Cs2TeCl4I2 (space group I4/mmm) by DFT-PBEsol (remark: without LO-TO splitting) => highest phonon wavenumber at q = 0 (without LO–TO splitting) 258 cm^-1
Rb4AuBr3 (space group Cmmm) by DFT-r2SCAN (remark: without LO-TO splitting) => highest phonon wavenumber at q = 0 (without LO–TO splitting) 92 cm^-1
Cu3AsS4 (space group P-43m), ε_biax = +1.6% in the (001) plane by DFT-r2SCAN (remark: without LO-TO splitting) => highest phonon wavenumber at q = 0 (without LO–TO splitting) 320 cm^-1
Sn3Si7 (space group I-4m2) by GFN1-xTB (tight binding) (remark: without LO-TO splitting) => highest phonon wavenumber at q = 0 (without LO–TO splitting) 436 cm^-1
antifluorite Li2Te (space group Fm-3m), -1% biaxial strain in the (001) plane by rev-vdW-DF2 (remark: without LO-TO splitting) => highest phonon wavenumber at q = 0 (without LO–TO splitting) 322 cm^-1
HfMoTi2Si4 (space group Pm) by DFT-PBEsol (remark: without LO-TO splitting) => highest phonon wavenumber at q = 0 (without LO–TO splitting) 462 cm^-1
Ag3LiS2 (space group R-3m) by DFT-PBEsol (remark: without LO-TO splitting) => highest phonon wavenumber at q = 0 (without LO–TO splitting) 510 cm^-1
AgBrCl (space group P21/m), +2% uniaxial strain along [010], other dimensions held by rVV10 (remark: without LO-TO splitting) => highest phonon wavenumber at q = 0 (without LO–TO splitting) 216 cm^-1